Computed values

* IrLa3Ge3 (C2/m, #12): DFT-r2SCAN net spin magnetic moment including spin–orbit interaction 0.91 μB per formula unit
* Np3PaCs4S12 (Im-3m, #229): r2SCAN+rVV10 net spin magnetic moment including spin–orbit interaction 5.60 μB per formula unit